DFT results

formula & case & method & remark & result \\
\hline
bare Ru(0001) & tricarbonyl(trimethylenemethane)ruthenium adsorbed on a full inhibitor layer of benzoic acid (bound by PhCOOH → C7H5O2* + ½ H2; 1.9 per nm²), 1.57 nm² cell & r²SCAN+rVV10 & - & nearest-neighbour distance from the molecule's C to inhibitor H 2.48 angstrom; adsorbate net charge from Bader analysis -0.01 e \\
amorphous HfO2 surface with an OH density of 6.7 nm⁻² & tetrakis(dimethylamido)hafnium adsorbed on a full inhibitor layer of FC6H4NH2 (bound by FC6H4NH2 + OH* → C6H5NF* + H2O; 3.3 per nm²), in-plane cell area 1.19 nm² & transition-state theory on rev-vdW-DF2//r²SCAN+rVV10 & not checked against measurements; one patch of a glass that a learned potential made; with estimated vibrations & Arrhenius parameter E_a of molecular desorption at 250 °C 0.63 eV; log10 k_des (k_des in s⁻¹) for desorption of the intact molecule at 150 °C 11.6; log10 k_des (k_des in s⁻¹) for desorption of the intact molecule at 250 °C 13.0 \\
clean (100)-oriented TiN surface & bis(ethylcyclopentadienyl)ruthenium adsorbed on a full inhibitor layer of butylsilane (bound by SiH3(nBu) → SiC4H11* + ½ H2; 5.6 per nm²), less one molecule per cell,, 10 Pa gas pressure, 1.78 nm² cell & transition-state theory on rev-vdW-DF2//r²SCAN+rVV10 & not checked against measurements; with estimated vibrations & log10 of the equilibrium fractional coverage by the intact molecule at 250 °C, ignoring reactions -9.8 \\
clean tungsten (110) surface & reaction [C4H9S]* + MoF6 → F* + [C4H9S]MoF5* at a full inhibitor layer of butanethiol (bound by BuSH → C4H9S* + ½ H2; 6.1 per nm²), in-plane cell area 1.48 nm² & r²SCAN+rVV10 & - & net Bader charge of the reacting W atom at the TS 0.26 e; net Bader charge of the reacting S atom at the TS -0.60 e; net Bader charge of the reacting Mo atom at the TS 2.26 e; net Bader charge of the reacting F atom at the TS -0.76 e \\
amorphous Al2O3 with 7.2 OH per nm², carrying the product of O-H* + Ru(acac)2(CO)2 → O-Ru(acac)(CO)2* + Hacac & reaction Ru(acac)(CO)2* + H2 → RuH(CO)2* + Hacac, 2.22 nm² cell, gas at 10 Pa & transition-state theory on r²SCAN+rVV10 & not checked against measurements; one patch of a glass that a learned potential made; the slab has a lower form & base-10 logarithm of the product desorption rate constant in s⁻¹ at 250 °C 10.0; log10 of the reaction probability per surface collision at 250 °C -5.2 \\
amorphous MoO3 with 4.1 OH per nm² (a model of molybdenum's native oxide), carrying the product of Ru(chd)(CO)3 → Ru(chd)(CO)2* + CO & reaction Ru(chd)(CO)2* + H2 → Ru(chd)(CO)(H2)* + CO, 10 Pa gas pressure, 1.46 nm² cell & transition-state theory on r²SCAN+rVV10 & not checked against measurements; an approximate top, which may be no true saddle; one patch of a glass that a learned potential made; the precursor's own reaction is doubtful; with estimated vibrations & log10 of the attempt frequency for reaction from the adsorbed state in s⁻¹ at 250 °C 11.3; log10 of the surface reaction rate constant relative to the adsorbed state, k in s⁻¹, T = 250 °C -2.2 \\
Cu(100) + ½ ML Cl (4-fold hollow, c(2×2)) & tricarbonyl(trimethylenemethane)ruthenium adsorbed, 10 Pa gas pressure, 1.01 nm² cell & transition-state theory on rev-vdW-DF2//r²SCAN+rVV10 & not checked against measurements & log10 of the equilibrium fractional coverage by the intact molecule at 250 °C, ignoring reactions -10.0 \\
clean molybdenum (110) surface & reaction Si(OH)(OtBu)3 → Si(OtBu)3* + OH* (Si(OH)(OtBu)3 = tris(tert-butoxy)(hydroxy)silane) at a full inhibitor layer of aniline (bound by aniline → C6H6N* + ½ H2; 2.6 per nm²), in-plane cell area 1.54 nm² & r²SCAN+rVV10 & an unconfirmed saddle; the inhibitors move aside, over an unknown barrier & length of the reacting Si–O bond in the transition-state structure 2.28 angstrom; length of the reacting Si–Mo bond in the transition-state structure 4.71 angstrom; length of the reacting O–Mo bond in the transition-state structure 2.41 angstrom \\
amorphous SiO2 with 4.1 OH per nm² after the reaction O-H* + CoCp(CO)2 → O-Co(CO)2* + CpH & reaction Co(CO)2* + H2 → CoH(CO)2* + H* (with that H on an atom that held the fragment), in-plane cell area 1.45 nm² & r²SCAN+rVV10 & not checked against measurements; a higher saddle may lie on the way; a lower path may exist; one patch of a glass that a learned potential made; other bonds change too; the precursor's own reaction is doubtful; the slab has a lower form & activation barrier from the adsorbed state 0.78 eV; saddle-point energy relative to the isolated reactants 0.74 eV \\
bare cubic-phase TaN(100) with a distortion & reaction HfCp2Cl2 → Hf(C5H5)2Cl* + Cl* (HfCp2Cl2 = dichlorobis(cyclopentadienyl)hafnium), 10 Pa gas pressure, 1.54 nm² cell & transition-state theory on r²SCAN+rVV10 & this method missed its lab check on sticking probabilities; a structure isn't fully relaxed; its electronic state is in doubt; the ideal slab's distortion is peculiar to this cell; the product can fall back, so it assumes a further step that takes 1 s & log10 of the site-normalised net rate (s⁻¹) at 150 °C, parallel reactions not considered 3.0; log10 of the site-normalised net rate (s⁻¹) at 250 °C, parallel reactions not considered 2.4; log10 of the site-normalised net rate (s⁻¹) at 350 °C, parallel reactions not considered 2.1; log10 of the site-normalised net rate (s⁻¹) at 450 °C, parallel reactions not considered 1.8 \\
β-Si3N4(0001) with 6.0 Si-H/nm² and 6.0 NH/nm² & reaction Si-H* + MoCl5 → Si-Cl* + MoHCl4, 10 Pa gas pressure, 1.50 nm² cell & transition-state theory on optB88-vdW//r²SCAN+rVV10 & r2SCAN+rVV10 missed its lab check on sticking probabilities; with estimated vibrations & log10 of the rate constant of the reverse reaction in s⁻¹ at 250 °C 2.5; log10 of the reaction probability per surface collision at 250 °C -9.1 \\
4H-SiC(0001), with one H on each top Si atom & reaction RuO4 → RuO3(H)* + O(H)* (in which its Ru-O bond parts, with what it took from the surface in brackets), 0.98 nm² cell, gas at 10 Pa & transition-state theory on HSE06-D3(BJ)//r²SCAN+rVV10 & r2SCAN+rVV10 missed its lab check on sticking probabilities; on the hexagonally stacked one of this polytype's two terraces & log10 of the surface reaction rate constant relative to the adsorbed state, k in s⁻¹, T = 250 °C 8.2 \\